Formula & Symmetry & Theory & Magnetic moment per atom [μB/atom] \\
\hline
NaTeI$_{4}$ & I-4m2 & r2SCAN+rVV10 & 0.00 \\
Zn$_{2}$Co$_{3}$Ta$_{2}$ & R-3m & r2SCAN & 0.00 \\
CoFe$_{14}$Cr & Cmmm & r2SCAN & 2.19 \\
VTl$_{2}$NaCl$_{6}$ & C2/m & r2SCAN+U+rVV10 & 0.00 \\
MnNb4O12 & P1 & r2SCAN+U & 0.00 \\
Nb$_{5}$Se$_{8}$ & C2/m & r2SCAN & 0.10 \\
IrFe$_{7}$ & I4/mmm & r2SCAN & 2.50 \\
PuK$_{6}$O$_{6}$ & R-3 & r2SCAN+U & 0.15 \\
Al$_{3}$FeY$_{2}$ & P6$_{3}$/mmc & r2SCAN & 0.00 \\
RuCo$_{3}$ & I4/mmm & r2SCAN & 1.78 \\
Pt$_{6}$MnTi & P4/mmm & r2SCAN & 0.62 \\
Mn$_{2}$BiLaO$_{6}$ & Pmc2$_{1}$ & r2SCAN+U & 0.80 \\
In$_{2}$Sc$_{6}$C & Fm-3m & r2SCAN & 0.15 \\
TiCr$_{3}$Cu$_{2}$S$_{8}$ & R-3m & r2SCAN & 0.58 \\
IrCo$_{2}$Cr & Ama2 & r2SCAN & 0.25 \\
WV$_{3}$S$_{6}$ & P6$_{3}$22 & r2SCAN & 0.00 \\
Os$_{2}$NiSr$_{3}$O$_{9}$ & P-3m1 & r2SCAN+U & 0.00 \\
Al$_{2}$Ir$_{2}$MnCrTi$_{2}$ & P-4m2 & r2SCAN & 0.00 \\
CaCoN & P4/mmm & r2SCAN & 0.00 \\
NO$_{2}$RhF$_{6}$ & P2/m & r2SCAN+rVV10 & 0.00 \\
Ra2LuIrO6 & Fm-3m & r2SCAN & 0.20 \\
TiCrAgS$_{4}$ & I2$_{1}$2$_{1}$2$_{1}$ & r2SCAN & 0.00 \\
Pa$_{2}$MnMgO$_{8}$ & C2 & r2SCAN & 0.00 \\
atacamite copper oxychloride & - & r2SCAN+U & 0.06 \\